formula	functional	remark	result
amorphous Sn56Si23In21 oxide	r²SCAN with HSE06's shift	a learned potential made the glass	calculated E_Tauc 2.80 eV; refractive index n at λ = 633 nm 1.937
a-GeAsSe (atomic ratio Ge:As:Se = 6:24:70)	r²SCAN+D3	a learned potential made the glass	formation energy -0.0364 eV atom⁻¹
a-Si–Hf–Al–La–O–N (13.7 at.% Si, 11.7 at.% Hf, 8.9 at.% Al, 6.1 at.% La, 32.2 at.% O and 27.4 at.% N)	DFT (r2SCAN)	a learned potential made the glass	dielectric constant κ (static) 15.2
a-Si₁₉.₉B₇.₁P₄.₄Ge₂.₄O₆₆.₂	DFT (r2SCAN)	a learned potential made the glass	dielectric constant κ (static) 4.12
a-GaSiSe (atomic ratio Ga:Si:Se = 6:17:77)	r²SCAN+D3	a learned potential made the glass	formation energy -0.251 eV atom⁻¹
a-Ba₁₅.₄Zr₁₃.₁Si₁₀O₆₁.₅	DFT (r2SCAN)	a learned potential made the glass	dielectric constant κ (static) 14.1
a-Ta₂₀.₄Si₆Te₃.₆O₇₀.₁	DFT (r2SCAN)	a learned potential made the glass	dielectric constant κ (static) 14.0
a-GeSbTeSe (atomic ratio Ge:Sb:Te:Se = 39:19:22:20)	r²SCAN with HSE06's shift	a learned potential made the glass; this method failed a lab check: Tauc gap, between like materials	calculated E_Tauc 0.450 eV
a-Si₂₀.₁B₁₃.₅Ca₂.₉O₆₃.₄	DFT (r2SCAN)	a learned potential made the glass	dielectric constant κ (static) 4.54
FeHfNi amorphous alloy (atomic ratio Fe:Hf:Ni = 66:20:14)	DFT (r2SCAN)	a learned potential made the glass	density (d) 9.877 g/cm^3; mean coordination number ⟨r⟩ 12.5; mean bond distance 2.686 Å; formation energy -0.0132 eV atom⁻¹
a-GeSiTeSe (atomic ratio Ge:Si:Te:Se = 28:20:30:22)	r²SCAN with HSE06's shift	a learned potential made the glass; this method failed a lab check: Tauc gap, between like materials	calculated E_Tauc 0.966 eV
amorphous As31Ge13Se56	r²SCAN+rVV10	a learned potential made the glass	density (d) 4.327 g/cm^3; Young's modulus (Y) 16.3 GPa; mean coordination number ⟨r⟩ 2.58; mean bond distance 2.418 Å; formation energy -0.0933 eV atom⁻¹
a-Al₂₇.₆Si₅.₈B₅.₄O₆₁.₂	DFT (r2SCAN)	a learned potential made the glass	dielectric constant κ (static) 6.77
a-Ta₂₂Si₄.₂Ge₃.₆O₇₀.₃	r²SCAN with HSE06's shift	a learned potential made the glass	calculated E_Tauc 4.88 eV; refractive index n at λ = 633 nm 1.966
amorphous Al73La27 oxynitride with 32% N	DFT (r2SCAN)	a learned potential made the glass	dielectric constant κ (static) 16.2
a-In₂₆Sn₇.₉Ge₃.₈O₆₂.₃	r²SCAN+rVV10	a learned potential made the glass	density (d) 6.619 g/cm^3; Young's modulus (Y) 109 GPa; average cation coordination number 5.67; mean bond distance 2.107 Å; formation energy -1.78 eV atom⁻¹
a-Hf₁₈.₂Nb₅.₇Si₅.₇Sr₄O₆₆.₃	DFT (r2SCAN)	a learned potential made the glass	dielectric constant κ (static) 16.1
a-Hf–Y–La–O–N (18.9 at.% Hf, 13 at.% Y, 10.1 at.% La, 29 at.% O and 29 at.% N)	r²SCAN+rVV10	a learned potential made the glass	density (d) 7.394 g/cm^3; Young's modulus (Y) 114 GPa; average cation coordination number 5.65; mean bond distance 2.281 Å; formation energy -2.67 eV atom⁻¹
a-Si₂₈.₆Sr₇.₁O₆₄.₃	r²SCAN with HSE06's shift	a learned potential made the glass	calculated E_Tauc 6.65 eV; refractive index n at λ = 633 nm 1.542
a-Hf₃₁.₇Zr₁.₇O₆₆.₇	r²SCAN with HSE06's shift	a learned potential made the glass	calculated E_Tauc 5.42 eV; refractive index n at λ = 633 nm 2.104
amorphous Si25Ag6Se69	r²SCAN with HSE06's shift	a learned potential made the glass	refractive index n at λ = 1550 nm 2.492
amorphous Sn47Ga22In22W9 oxide	r²SCAN with HSE06's shift	a learned potential made the glass	calculated E_Tauc 2.94 eV; refractive index n at λ = 633 nm 2.041
a-Ta₁₄.₅Al₁₁.₈Hf₄.₃Si₂.₃O₆₇.₁	DFT (r2SCAN)	a learned potential made the glass	dielectric constant κ (static) 11.9
a-Hf₁₈Ti₉.₃Al₃.₈La₃.₅O₆₅.₅	DFT (r2SCAN)	a learned potential made the glass	dielectric constant κ (static) 19.7